Simulation summary

| Formula | System | Theory | Remark | Result |
|---|---|---|---|---|
| reaction Ru(EtCp)(dmpd)* → Ru(cyclo[C(CHCH3)CHCHCHCH])(dmpd)* + H* on Ru(0001) precovered with 5.0 H per nm² | 1.59 nm² cell, dmpd: 2,4-dimethylpentadienyl | harmonic transition-state theory on rev-vdW-DF2 | this method missed its lab check on clean surfaces' barriers; the search may have missed a lower arrangement of the layer; may be too fast, as any rise to the separated fragments isn't counted | log10 of the forward rate constant in s⁻¹ at 200 °C 10.9; log10 of the forward rate constant in s⁻¹ at 300 °C 11.3; log10 of the forward rate constant in s⁻¹ at 400 °C 11.6 |
| the reaction CH3NH2* → CH3NH* + H* on Ir(111) | - | harmonic transition-state theory on RPBE//rev-vdW-DF2 | - | log10 of the forward rate constant in s⁻¹ at 200 °C 1.7; log10 of the forward rate constant in s⁻¹ at 300 °C 3.7; log10 of the forward rate constant in s⁻¹ at 400 °C 5.1; log₁₀(k_−1/s⁻¹), reverse step, per site with θ = 1 for each reacting adsorbate, T = 300 °C 6.6; reactive sticking coefficient at 300 °C (log10) -7.5 |
| reaction TiCpCl* → TiCl* + (Cp)* on Al-terminated γ-TiAl(110) | - | harmonic transition-state theory on rev-vdW-DF2 | this method missed its lab check on barriers; the saddle has no imaginary mode on a rigid slab | log10 of the forward rate constant in s⁻¹ at 200 °C -4.9; log10 of the forward rate constant in s⁻¹ at 300 °C -1.6; log10 of the forward rate constant in s⁻¹ at 400 °C 0.6; log₁₀(k_−1/s⁻¹), reverse step, per site with θ = 1 for each reacting adsorbate, T = 300 °C 9.7 |
| the reaction Mo(NH2)F* → Mo(NH)F* + H* on Mo/N-terminated β-Mo2N(001) | - | harmonic transition-state theory on optB88-vdW//rev-vdW-DF2 | the same calculation in rev-vdW-DF2 missed its lab check on barriers; the program warned about an electronic state | log10 of the forward rate constant in s⁻¹ at 200 °C 2.6; log10 of the forward rate constant in s⁻¹ at 300 °C 4.5; log10 of the forward rate constant in s⁻¹ at 400 °C 5.8; log₁₀(k_−1/s⁻¹), reverse step, per site with θ = 1 for each reacting adsorbate, T = 300 °C 1.5 |